crystal	symmetry	system	functional	remark	defect formation enthalpy ΔHf [eV]
Hf3ZrS8 (hafnium zirconium sulfide)	#164	neutral interstitial H atom, supercell size: 36 atoms, reference: pure elements	DFT-r2SCAN	doubtful: it includes the strain energy of another functional's geometry	1.1
tetragonal GeAs	-	neutral As vacancy, in the arsenic-rich limit, using a cell of 32 atoms	vdW-DF-cx	doubtful: it includes the strain energy of another functional's geometry	1.1
HfSnS2Se2	#10	neutral Se self-interstitial, supercell size: 24 atoms, reference: pure elements	PBE+D3(BJ)	-	1.1
GaAlAsBi	#160	neutral Ga vacancy, supercell size: 28 atoms, reference: pure elements	DFT (LDA)	-	1.7
YNi2Ge2 (yttrium nickel germanide)	#139	neutral interstitial H atom, supercell size: 25 atoms, reference: pure elements	MACE-MPA-0 (machine-learned potential)	-	0.2
TiSn3S4Se4	#12	neutral Se antisite on the Sn site (next to 2 S and 4 Se), supercell size: 24 atoms, reference: pure elements	PET-MAD-S 1.6 (machine-learned potential)	-	2.1
Ta2Nb4AsP5	#8	neutral P vacancy (site 2 of 5), supercell size: 36 atoms, reference: pure elements	DFT-r2SCAN	doubtful	4.3
Ga4Te2SeS	P3m1	neutral Ga vacancy (site 4 of 4), 32-atom cell, from the pure elements	r2SCAN+rVV10	doubtful: it includes the strain energy of another functional's geometry	2.2
TiAl2 intermetallic	#65	neutral Al vacancy (site 1 of 3), in the titanium-rich limit, using a cell of 36 atoms	DFT (LDA)	doubtful: it includes the strain energy of another functional's geometry	1.5
ZnSiN2	P3m1	neutral N vacancy (next to 1 Si), 36-atom cell, from the pure elements	DFT-PBE	-	1.5
Ni2PAs	P3m1	neutral Ni interstitial, 36-atom cell, from the pure elements	DFT-PBEsol	-	0.5
A-type Ce2O3	-	neutral interstitial Cu atom, in the cerium-rich limit, using a cell of 30 atoms	DFT-PBEsol	-	3.7
Ge3Si7	#160	neutral Ge vacancy (site 3 of 3), in the silicon-rich limit, using a cell of 30 atoms	DFT (LDA)	doubtful: it includes the strain energy of another functional's geometry	4.2
SnSi5C6	P3m1	neutral C-on-Si antisite (site 3 of 5), 48-atom cell, from the pure elements	MACE-MPA-0+D3(BJ) (machine-learned potential)	-	4.5
ScAuGe	P63mc	neutral Sc vacancy, 36-atom cell, from the pure elements	DFT-r2SCAN	-	2.6
ScGaN2	Cm	neutral H interstitial, under +1% of biaxial strain in the (11-20) plane, 32-atom cell, from the pure elements	PW91	doubtful: it includes the strain energy of another functional's geometry	1.3
Na3Ag2Cl5	Immm	neutral Na vacancy (site 1 of 2), 30-atom cell, from the pure elements	DFT-PBEsol	-	3.3
GeSiO4	#13	neutral Si vacancy, supercell size: 24 atoms, reference: pure elements	MACE-MPA-0 (machine-learned potential)	-	13.2
CdScInO4 (cadmium scandium indium oxide)	#160	neutral In vacancy, supercell size: 28 atoms, reference: pure elements	PW91	doubtful: it includes the strain energy of another functional's geometry	8.3
antiperovskite La3InC	-	neutral C vacancy, supercell size: 40 atoms, reference: pure elements	PET-OMAD-S (machine-learned potential)	-	-0.6
mixed-valence perovskite CsAuBr3	-	neutral Au vacancy (2-fold site), supercell size: 30 atoms, reference: pure elements	DFT (LDA)	-	0.2
Hg2TeSe	#115	neutral Hg antisite on the Se site, supercell size: 32 atoms, reference: pure elements	PET-OMAD-S (machine-learned potential)	-	1.3
NbWSi4	C2/m	neutral W-on-Nb antisite, 36-atom cell, from the pure elements	DFT-PBE	-	0.4
fluorite-type PtAl2	Fm-3m	neutral Al-on-Pt antisite, 24-atom cell, Al-rich	PW91	doubtful: it includes the strain energy of another functional's geometry	0.2
NaLaBiI (sodium lanthanum bismuth iodide)	#123	neutral Bi vacancy, supercell size: 32 atoms, reference: pure elements	PBEsol+D3	doubtful: it includes the strain energy of another functional's geometry	3.6
Si4C3Ge	#115	neutral Ge vacancy, supercell size: 32 atoms, reference: pure elements	DFT-PBEsol	doubtful	-2.0
ω-WB2	-	neutral W vacancy, in the boron-rich limit, using a cell of 48 atoms	DFT-r2SCAN	-	1.0
Cd6TeS3Se2	#8	neutral Cd vacancy (site 6 of 6), supercell size: 36 atoms, reference: pure elements	DFT-r2SCAN	-	3.9
Mg2Zn3O5 (magnesium zinc oxide)	#44	neutral O vacancy (site 1 of 3), supercell size: 30 atoms, reference: pure elements	DFT-PBEsol	-	4.8
Sb4S3Se3	#6	neutral Sb vacancy (next to 3 S and 3 Se), supercell size: 40 atoms, reference: pure elements	r2SCAN+D3(BJ)	-	2.7
Ge3Sn3N8	#5	neutral N vacancy (site 2 of 4), supercell size: 28 atoms, reference: pure elements	DFT-r2SCAN	doubtful: it includes the strain energy of another functional's geometry	1.5
Ru3Al	Fm-3m	neutral Al vacancy, 32-atom cell, Al-rich	PET-OMat-S (machine-learned potential)	-	3.0